Computed values

According to r2SCAN, a (100)-oriented surface of monoclinic Ag2CuCoO4 (P2/m, no. 10) (remark: may be polar) has a surface energy σ of 0.94 J/m^2.